Calculated properties

Compound, Space group, System, Method, Remark, Ionization potential [eV]
SrS3, -, "(100) film, about 13 Å thick", DFT-LDA, -, 5.5
GaIn3SSe3, -, 2D sheet, HISS, -, 6.8
AsGaInN, Pmc21, "(110) surface, 13.2 Å film", N12, -, 4.8
CdI4V, -, "neutral vanadium-on-iodine antisite defect (next to 1 Cd and 2 V) in a sheet, 36-atom cell", WC, doubtful, 4.4
SnI2O6F2, -, "Cl substituting for O (site 1 of 3) in a sheet, 1 in 18", WC, doubtful, 6.0
HgMg2S3, Fdd2, "(010) surface, 18.2 Å film", PBEsol+D3, -, 6.2
Al2NP, Cm, "(010) surface, 8.7 Å film", DFT (PBEsol), -, 5.4
wolframite-type gallium niobate, -, "(010) surface, 16.7 Å film", r²SCAN+D3(BJ)-ATM, -, 7.7
CsGaP, Immm, "(100) surface, 7.7 Å film", r2SCAN meta-GGA, -, 3.7
Pb4CdTe5, -, "(100) film, about 8 Å thick ({322} on the underlying cubic axes)", PBEsol+D3(BJ), -, 4.6
Br2S2Zr, -, "antimony atom occupying a sulfur lattice site (site 1 of 2) in a sheet, 8.33% Sb", HSE06 hybrid DFT, doubtful, 6.0
S2Se2SnZr, Cm, "2D sheet, 2 layers", r2SCAN meta-GGA, doubtful, 6.4
ordered Hg0.25Zn0.75S, P3m1, "(11-20) surface, 9.6 Å film", DFT-LDA, -, 5.9
WMoSSe3, P21/m, "sheet, 2 layers", HSE06+D3, -, 5.3
CuTa2O6 (copper(II) tantalate), Imm2, "(100) surface, 8.5 Å film", r²SCAN+D3(BJ)-ATM, -, 7.1
AuC2Cs, P4/mmm, "(110) surface, 16.7 Å film", HSEsol, -, 5.2
KCdSbCl6, P312, "(11-20) surface, 3.4 Å film", HSE06 hybrid DFT, -, 7.2
AlHfNbO6, P42nm, "(100) surface, 7.0 Å film", DFT (PBEsol), -, 7.4
Cu2SiSeTe2, Cmc21, "(110) surface, 12.1 Å film", DFT (PBEsol), -, 4.8
BaMgSi, Pnma, "(010) surface, 9.5 Å film", rMS-RPBEl, -, 2.7
Al2As2InN, P3m1, "(11-20) surface, 9.6 Å film", r²SCAN+rVV10, -, 5.4
K2AgAuTe2, P-6m2, "(11-20) surface, 9.4 Å film", r²SCAN+D4+SOC, -, 4.6
AuBr4Cs5, I4/mmm, "(001) surface, 18.0 Å film", AM05, -, 4.4
Al2AsCuSe2, I-4m2, "(100) surface, 3.9 Å film", PBEsol+D3(BJ), -, 4.7